PBEsol predicts that Cs2KIrH6(110) surface (Fm-3m) (9.3 Å slab) has an ionization potential of 3.54 eV.
r2SCAN+D3(BJ) predicts that vanadium(III) fluoride (VF3) (Pm-3m) has a density of states within about 0.4 eV of the Fermi level of 0.605 states/eV per atom, a spin polarisation near the Fermi level of 100 % and a largest spin moment on one atom of 1.657 μB.
r2SCAN gives C substituting for N (site 4 of 6) in HfZr4MoN6 (P3m1) (1 in 24) a substitution energy of 1.94 eV.
SOGGA predicts that a thin (010)-oriented layer of La2YRhPd2Sn3 (approximately 13 Å in thickness, {10-10}-oriented with respect to the parent hexagonal axes) has a density of states within about 0.2 eV of the Fermi level of 0.605 states/eV per atom.
HSE06 gives Br-site Se (Se_Br) (next to 1 Fe) in Cs3FeBr5 (I4/mcm) (1 of 20 replaced) a calculated widest gap near the Fermi level of 2.644 eV, a calculated gap between filled and empty levels of 2.644 eV, a net spin moment of the cell of 17 μB and a largest spin moment on one atom of 3.841 μB.
HISS predicts that BaAl2Ga2O7 (P63/m) (remark: doubtful) has a hole mass (harmonic mean over directions) of 2.065 m_e.
HSEsol predicts that CuBiS2(11-20) surface (R-3m) (10.4 Å slab) has an electron affinity of 4.14 eV.
PBEsol gives N-site O (O_N) (1-fold site) in lithium azide (LiN3) (R-3m) (1 of 24 replaced) (remark: doubtful: the cell's symmetry or starting geometry may have kept it from a lower structure) a largest spin moment on one atom of 0.307 μB.
r2SCAN+SOC predicts that BaAg2GaGe(100) surface (P4/nmm) (6.8 Å slab) (remark: doubtful) has a density of states within about 0.2 eV of the Fermi level of 0.581 states/eV per atom.
vdW-DF-C09 gives In8AlGaAs10 (Cm) a calculated band gap of 0.00 eV.
PET-OMAD-S (machine-learned potential) predicts that Sr6RhGa2 (P-62m) has a lowest optical phonon at the zone centre (negative if imaginary) of -25.87 cm⁻¹.
PBEsol predicts that a thin (001)-oriented layer of Ni2AuCu8 (thickness ≈ 11 Å, indices referred to the ordered cell, Li substituted for the outermost Cu) has a density of states within about 0.2 eV of the Fermi level of 0.480 states/eV per atom.
v2-sregTM gives Ti8Ru3Pd (P4/mmm) a density of states within about 0.4 eV of the Fermi level of 0.913 states/eV per atom.
PBEsol+DMFT gives Se-site S (S_Se) (next to 1 Mn and 3 Sb) in MnSb4Se7 (C2/m) (1 of 21 replaced) (remark: not the ground state) a largest lasting moment of a d shell in the paramagnet of 4.763 μB and a largest instantaneous moment of a d shell of 4.790 μB.
r2SCAN+rVV10 predicts that Ta-site Lu (Lu_Ta) in wolframite-type scandium tantalate (P2/c) (1 of 4 replaced) has a net spin moment of the cell of 2 μB and a largest spin moment on one atom of 0.609 μB.
r2SCAN predicts that a neutral Mg-on-Sb antisite (site 3 of 3) in MgLa2Ni3Sb4 (P-4m2) (30-atom cell) has a density of states within about 0.4 eV of the Fermi level of 0.391 states/eV per atom.
rVV10 predicts that TiPt4Se5Te5 (P3m1) has a density of states within about 0.4 eV of the Fermi level of 0.463 states/eV per atom, a spin polarisation near the Fermi level of 8.33 % and a largest spin moment on one atom of 0.194 μB.
HSE06 gives Pt-site Au (Au_Pt) in Hf5Co2Pt (Fmmm) (1 of 4 replaced) (remark: doubtful: it relaxed to a cell whose proportions differ from the given one's by over 8%) a density of states within about 0.4 eV of the Fermi level of 0.714 states/eV per atom.
r2SCAN+D3(BJ)-ATM gives TiVRhGa (F-43m) a largest spin moment on one atom of 2.414 μB.
PBEsol predicts that a neutral Te vacancy in VTe4 (Cccm) (30-atom cell, V-rich) (remark: doubtful) has a formation energy of -0.13 eV.
r2SCAN predicts that Ni5SnAs2(001) surface (Immm) (11.1 Å slab) has a density of states within about 0.2 eV of the Fermi level of 0.619 states/eV per atom.
HSE03 gives a thin (001)-oriented layer of CoNi2 (thickness ≈ 10 Å) a calculated band gap of 0.00 eV.
MACE-MPA-0 (machine-learned potential) predicts that the (001) surface of Ni6AuZn5 (P2/m) (12.5 Å film) (remark: doubtful: the cells may differ in a second way, such as a distortion that only some of them made, so their differences needn't come from the stated change) has a surface energy of 1.44 J/m2.
LDA gives RhSn(11-20) surface (P63/mmc) (7.8 Å slab) a density of states within about 0.2 eV of the Fermi level of 0.393 states/eV per atom.